At the hybrid DFT (HSE06) level, the (100) surface of Tl3ClBr2 (space group Immm) (11.5 Å film) shows an ionization potential (IP) of 5.8 eV.
According to hybrid DFT (HSE06), the (100) face of Al2S3 (aluminum sulfide) (space group C2/m, #12) (7.4 Å film) has an ionization potential (IP) of 6.9 eV.
At the DFT-PBEsol level, InAl3BAs5(11-20) (space group R3m, #160) (3.9 Å film) shows an ionization potential (IP) of 5.3 eV.
According to hybrid DFT (HSE06), Ba2SbSnP(100) (space group P21/m, #11) (7.4 Å film) has an ionization potential (IP) of 3.1 eV.
At the DFT (r2SCAN) level, CaCoTeO5(010) (space group C2/c, #15) (9.2 Å film) shows an ionization potential (IP) of 4.7 eV.
According to DFT (r2SCAN), CaHOAt(010) (space group C2/m, #12) (10.4 Å film) has an ionization potential (IP) of 5.7 eV.
At the DFT (r2SCAN) level, ordered PbS0.2Se0.4Te0.4(110) (space group I4mm, #107) (8.8 Å film) shows an ionization potential (IP) of 4.8 eV.
At the DFT (LDA) level, Ga6P5Sb(010) (space group Cm, #8) (17.6 Å film) shows an ionization potential (IP) of 4.9 eV.